Compound  Symmetry  Case  Functional  Remark  Result
pristine AlN(10-10)  -  C atom (bonded to 2 F, and to N and Al of the surface) of intact adsorbed CF2, adsorbed at a surface density of 1.08 × 10¹⁴ per cm²  HSE06 ΔSCF on r²SCAN+rVV10 geometries  its lab check passed, but had no case like this; at best metastable, as a reacted form is lower  C 1s BE (vs. E_vac of the adsorbate-free surface, one-point calibration to experiment) 293.31 eV
hydroxylated (-111) face of monoclinic-phase HfO2 with singly coordinated OH at 2.3 nm⁻² and bridging OH at 2.3 nm⁻²  -  band of the Hf-O stretch of O bonded to Hf and Si (mixed with the bend of SiH bonded to Hf and two O; the lower in wavenumber of 2 such; one mode per cell) at the reacting site after the step O-H* + SiH3(NSi2H6) → O-SiH3* + disilazane, cell area 1.3 nm²  rev-vdW-DF2  such values missed their lab check in r2SCAN+rVV10; the product may have lower forms; less sure, as it couples to atoms that were held  wave number (harmonic) 426 cm⁻¹
β-SiC  -  Si-site Mg (Mg_Si), 3C polytype, charge -1, spin 1/2, about C3v symmetry, nucleus: Si with 4 C at 1.82 to 1.90 Å, 3.78 Å from the atom with the most spin, mean of 6 alike  DD-PBE0 on HSE06 geometries  the isotropic part lacks core polarization  ²⁹Si isotropic hf coupling (A_xx + A_yy + A_zz)/3 2.58 MHz; b(²⁹Si) (A∥ = a + 2b) -0.20 MHz
SnF4(001)  -  reaction Sn* + 4 F* + 3 Hdmae(g) → Sn vacancy + SnF(dmae)3(g) + 3 HF(g) (dmae = 2-dimethylaminoethoxide) at a top Sn atom (originally bonded to 6 F), 1.65 nm² cell  ωB97M-V//r²SCAN+rVV10  r2SCAN+rVV10 missed its lab check on which materials etch  overall reaction energy per atom removed 3.48 eV
NiAl(001)/PbZr0.5Ti0.5O3(001)/NiAl(001) capacitor (P4mm film, Ni-terminated electrodes) under short-circuit boundary conditions  -  16 cation planes thick, ending in (Zr,Ti)O2 below and PbO above, ordered alloy, CsCl-type NiAl strained to fit the film, abrupt single-domain model, polarized away from the top interface  r²SCAN+rVV10  not checked against measurements; carriers spilled into the film in r2SCAN+rVV10, so barriers and fields reflect a pinned band edge, not the interface  out-of-plane polarisation at the film centre normalised to the bulk value 81 %
Ir(CH2CHCH2)3* fragmentation step giving Ir(CH2CHCH2)2* + CH2CHCH2* on an Ir(100) slab  -  -  rev-vdW-DF2  -  d(Ir–C) at the transition state for the bond being cleaved 3.42 Å; ν_imag of the transition state (magnitude, slab frozen) 28 cm⁻¹; net adsorbate charge at the transition state from Bader analysis 0.32 e; ZPE difference between transition state and initial state -0.01 eV
the reaction SiH3CH3* → SiH2CH3* + H* on Si-terminated Mo3Si(110) precovered with 17.7 Si per nm²  -  1.35 nm² cell  RPBE//rev-vdW-DF2  the surface itself rearranges; the layer rearranges into a lower form than its reference; the search may have missed a lower arrangement of the layer  reverse activation energy relative to the separately adsorbed products 1.39 eV
the reaction cyclo[CCHCH2CH2CHCHCH2CH]* + O* → cyclo[CCH2CH2CHCCHCH2CH]* + OH* on Pt(111)  -  -  harmonic transition-state theory on RPBE//rev-vdW-DF2  -  log10 of the forward rate constant in s⁻¹ at 200 °C, per site at unit coverages -0.2; log10 of the forward rate constant in s⁻¹ at 300 °C, per site at unit coverages 2.1; log10 of the forward rate constant in s⁻¹ at 400 °C, per site at unit coverages 3.8; log10 of the reverse rate constant in s⁻¹ at 300 °C, per site at unit coverages 0.0
parallel bilayer of WS2 on MoS2 sliding from AbA BcB to AbA CaC stacking  -  sites labeled bottom to top, uppercase for anions and lowercase for cations, strained to the same lattice parameter  rev-vdW-DF2  not checked against measurements  peak shear stress between the layers on leaving the AbA CaC registry 515 MPa
Cu  No. 225  I adatom on the (111) surface, bulk-terminated stepped (332) surface, B-type close-packed step with a triangular microfacet, 11.7 Å terraces, I at the step, one per 7.6 Å of step length, coordinated to 1 Cu of the step edge and 1 of the terrace  DFT (PBEsol)  -  height h above the ideal (unrelaxed) step edge 0.54 Å; lateral offset from the unrelaxed step edge toward the lower terrace 2.38 Å; shortest iodine-copper distance 2.53 Å
amorphous In-Ga-Zn oxide (In:Ga:Zn = 2:2:1)  -  O atom (of a hydroxyl; neighbours In at 2.16 Å (which has 5 O), In at 2.24 Å (6 O), In at 2.30 Å (6 O); H at 1.020 Å; 1.02 Å from the defect) at interstitial H (charge +1; as a hydroxyl; nearest metals In at 2.3 Å, In at 2.6 Å, In at 2.7 Å, In at 2.7 Å and Ga at 3.0 Å)  LAK with a full core hole on r²SCAN geometries  such values missed their lab check; a learned potential made the glass; includes a lasting rearrangement of the glass  O K-edge XAS onset shift vs. the same atom in the defect-free structure 2.19 eV; O K-edge XAS spectral centroid relative to that of the same atom in the absence of the defect 1.39 eV
ZnO  -  Ga–vacancy complex (Ga_Zn–V_O), spin-polarized, total moment 0 μB at charge state +3 and 1 μB at charge state +2, not the lowest-energy structure but a metastable one at charge state +2  HISS  one charge is never the lowest (negative U); the pair isn't bound at some charges  mass-weighted atomic displacement between the relaxed +3 and +2 charge states 5.71 amu^½ Å; peak atomic displacement for the +3/+2 charge-state pair 0.39 Å
bare Ru(0001) surface  -  band of the C-C stretch of CH2 bonded to C and two Ru (mixed with the scissor of CH2 bonded to C and two Ru; one mode per cell) at the reacting site after the step Et* → CH2=CH2* + H* (earlier: Et is adsorbed alone), cell area 1.0 nm²  rev-vdW-DF2  not checked against measurements; the product may have lower forms  IR intensity per cell from the dynamic dipole normal to the surface 1.2 km/mol
RuTi  No. 221  vacancy-mediated migration of Sn, Ti-site substitutional–vacancy pair, vacancy also on the Ti site  r2SCAN meta-GGA  not checked against measurements  vacancy–solute binding energy, positive for attraction 0.11 eV
dissociation of adsorbed HCOOH into adsorbed CHOH and O on CO-precovered Mo(321) (9.0 CO per nm²)  -  surface cell area 1.11 nm²  RPBE//rev-vdW-DF2  the layer rearranges into a higher form than its reference, and a lower one may exist; the layer has a lower arrangement that the search missed; the barrier may be too high, as the path starts above the reactants' lowest state; the search may have missed a lower arrangement of the layer  reverse activation energy relative to the separately adsorbed products 0.29 eV
TiAl  No. 123  unsupported nanowire of diameter 1.01 nm with its axis along [100], made, Al10Ti10 repeat unit of 20 atoms, indices of the 4-atom cell  r2SCAN meta-GGA  magnetic here, unlike the bulk, perhaps spuriously  electronic density of states at the Fermi energy, N(E_F) 0.553 states/(eV atom)
beta-Si3N4  No. 176  N-site S (S_N), N position 2c on the triad axis, defect charge -1, n_defect = 1 × 10²⁰ cm⁻³, carrier–phonon scattering omitted  r²SCAN + T-matrix and Boltzmann transport  this method missed its lab check on dopants that give free carriers; this method makes the pure crystal's conductivity far too high  mode-averaged phonon scattering rate at 2 THz due solely to defect-induced mass disorder 0.055 ns⁻¹; mode-averaged phonon scattering rate at 3 THz due solely to defect-induced mass disorder 0.40 ns⁻¹; mode-averaged phonon scattering rate at 4 THz due solely to defect-induced mass disorder 0.91 ns⁻¹; mode-averaged phonon scattering rate at 6 THz due solely to defect-induced mass disorder 11 ns⁻¹; mode-averaged phonon scattering rate at 8 THz due solely to defect-induced mass disorder 44 ns⁻¹; mode-averaged phonon scattering rate at 12 THz due solely to defect-induced mass disorder 25 ns⁻¹
ZrSi2  Cmcm  P migration by the interstitial mechanism, at rest P takes a site of Si and pushes that atom out, at the highest saddle for diffusion in three dimensions, P next to 2 Si and 3 Zr  r2SCAN meta-GGA  rough, from a coarse k-mesh  V_rel 27.8 Å3
ordered Hf0.5Zr0.5O2  No. 7  La–vacancy complex (La_Hf–V_O), polar orthorhombic phase, Hf and Zr in alternate (001) planes, charge 0, spin 1/2, on the O site with 2 Hf and 1 Zr at a mean 2.11 Å, about C1 symmetry, nucleus: O with 1 Hf at 2.10 Å, 2 Zr at 2.13 to 2.26 Å and 1 La at 2.49 Å, 5.95 Å from the atom with the most spin  DD-PBE0 on HSE06 geometries  -  ¹⁷O A_iso -8.30 MHz; ¹⁷O dipolar hyperfine coupling T (A∥ = a_iso + 2T) -1.16 MHz; net unpaired spin inside the atomic Voronoi polyhedron 0.009 electrons
bare Ni(111)  -  ordered monolayer of the phosphonic acid C12H11O3P (R-PO(OH)2 → RPO3H* + ½ H2, R = biphenyl-4-yl)  r²SCAN+rVV10 on rev-vdW-DF2 geometries  this kind of calculation missed its lab check  most favourable monolayer density in terms of energy per molecule (of 3.21, 3.85 and 4.81) 3.85 molecules/nm²
reaction Hf(NH2)(Cp)* → Hf(Cp)* + NH2* on Hf/N-terminated HfN(100)  -  -  r²SCAN+rVV10//rev-vdW-DF2  this method puts whole depositions too far uphill  ΔE of reaction with adsorbates at infinite separation 1.13 eV
inverse spinel Zn2SnO4  No. 91  O-site Se (Se_O), Wyckoff site 8d, coordinated by 3 Zn and 1 Sn at an average distance of 2.04 Å  HSE06 hybrid DFT  a further charge may be stable  highest stable charge state 4 e; lowest stable charge state 0.00 e
aqueous Si-N scission of Si(NH2)F2-NHSiH3 (SiN cluster model) by 2 HF  -  3 extra explicit H2O, [preassociated etchant] = 1 M, associative alternative to the lowest-energy path found  ωB97M-V/C-PCM//B3LYP-D4  this method missed its lab check; rough, as a constrained structure stands in for a saddle; ωB97M-V's Si-N barriers are far below those from measured etch rates  Gibbs energy of activation at 25 °C taken as the largest increase from the reactants or any preceding minimum 67.3 kJ mol⁻¹
I/Si(100), coverage 6.8 I nm⁻², adsorbed on the clean p(2×2) buckled-dimer reconstruction  -  reaction I(g) → I(surface), 1.18 nm² surface cell  r²SCAN+rVV10  this method missed its lab check on metals  average reaction energy from zero to this coverage -2.98 eV
*CHCHCH → *CHCHC + *H on NiAl(100) (Al-terminated)  -  -  rev-vdW-DF2  not checked against measurements  ΔE of reaction with adsorbates at infinite separation 1.02 eV
CdTe  -  Ru in an interstitial position (Ru_i), dopant-favourable growth limit, μ_Ru − μ_Ru(elemental) = 0 eV  r²SCAN+rVV10 with HSE06 band edges  a lower state may be missing; not checked against measurements  defect formation enthalpy with the Fermi energy at midgap 3.15 eV
freestanding (-111)-oriented monoclinic ZrO2 (P21/c) thin film with a thickness of 6 cation layers  -  with 2 H2O taken up on each face, doped with 1 La for Zr and 1 interstitial H per 44 Å² cell, dopants in the second cation layer  r²SCAN+rVV10  not checked against measurements  average change in bond vectors upon doping, cation layer 1 counted from the surface near the dopants 0.12 Å; average change in bond vectors upon doping, cation layer 2 counted from the surface near the dopants 0.19 Å; average change in bond vectors upon doping, cation layer 3 counted from the surface near the dopants 0.05 Å; average change in bond vectors upon doping, cation layer 4 counted from the surface near the dopants 0.01 Å; average change in bond vectors upon doping, cation layer 5 counted from the surface near the dopants 0.01 Å; average change in bond vectors upon doping, cation layer 6 counted from the surface near the dopants 0.01 Å
a-SiO2 with OH coverage of 4.1 nm⁻²  -  W atom (in Cl4W; bonded to 4 Cl, and to 2 O of the surface) of the adsorbed product of the step O-H* + O-WCl5* → (O)2WCl4* + HCl (earlier: WCl6 binds at O-H and loses Cl as HCl), adsorbed at a surface density of 0.69 × 10¹⁴ per cm²  HSE06 ΔSCF on r²SCAN+rVV10 geometries  not checked against measurements; one small patch, and a learned potential made the glass; the surface is metastable, as it has a lower form; the product may have lower forms; less sure, as electrons probably drifted into a level that the hole pulls down; less sure for a transition metal in a compound  ΔE_B(W 4f7/2) relative to W bound to 6 Cl in WCl6(g) -0.70 eV
amorphous Ga-Zn mixed oxide with a molar Ga-to-Zn ratio of 1:1  -  Zn atom (neighbours O at 1.90, 1.91 and 1.94 Å; nearest metal Zn at 2.83 Å), no defects, quench #5  r2SCAN meta-GGA  not checked against measurements; a learned potential made the glass  initial-state zinc 1s core-electron binding energy minus its mean value in the film without defects 0.76 eV
molybdenite (MoS2)  No. 194  P–vacancy complex (P_S–V_Mo), 2H polytype, at the measured lattice, charge -3, atom: P with 3 S at 2.08 to 2.60 Å and 2 Mo at 2.47 Å, part of the defect  PBEsol ΔSCF on r²SCAN geometries  such values missed their lab check, which had only other elements; an unsure alignment  P 2p binding energy minus that of phosphorus substituting for sulfur in charge state -1 0.56 eV
shorted PbTiO3-based FeCAP (P4mm phase, (001) orientation) with Au(001) electrodes  -  17 cation planes, TiO2 termination, fcc Au electrodes adopting the film's in-plane lattice, abrupt single-domain model  r²SCAN+rVV10  the same calculation in HSE06 missed its lab check; the electrode is strained by up to 5.7%; sensitive to the k-mesh; a band edge is near the Fermi level in r2SCAN+rVV10, so carriers may spill into the film  Schottky barrier for electrons Φ_Bn (P away from the contact) 1.17 eV; electron barrier height for polarization directed toward the interface 0.27 eV; hole SBH at the interface on the tail side of the polarization vector 0.83 eV; Φ_p (P pointing toward the interface) 1.73 eV
nitrided SiO2 on 4H-SiC(11-20)  -  C atom (bonded to 1 C at 1.65 Å and 3 Si at 1.92 to 1.94 Å; bonded to the added C; 3.8 Å into the 4H-SiC from the interface) at C on Si's site (charge 0; 3.7 Å into the 4H-SiC from the interface) in a stack  PBEsol ΔSCF on HSE06 geometries  atoms' shifts narrowly missed their lab check; one small model of the interface  C 1s core-level shift (CLS) referenced to the average binding energy inside the 4H-SiC with the defect absent 0.65 eV; initial-state (IS) core-level shift ΔE_IS of C 1s, with the mean binding energy inside defect-free 4H-SiC taken as zero 0.72 eV; core-hole screening component of the carbon 1s XPS shift from the mean peak position inside the 4H-SiC without the defect -0.07 eV